First-principles data

compound  system  theory  remark  energy of the transition state less that on the clean surface, both relative to the gas [eV]
elementary step Mo(acac)3* → Mo(CH$_3$C(O)CC(CH$_3$)O)(acac)2* + H* on Mo(110) with 24.0 B nm⁻² preadsorbed  1.75 nm² cell, acac: acetylacetonate  rev-vdW-DF2  this method missed its lab check on clean surfaces' barriers; the search may have missed a lower arrangement of the layer; the clean surface was searched harder than the layer; it binds differently on the clean surface  4.83